According to DFT (r2SCAN), V2InC (P63/mmc) has a crystallographic density D_x of 7.17 g/cc, a cohesive energy of the solid of 5.28 eV atom⁻¹ and a D(E_F) of 0.60 per eV per atom.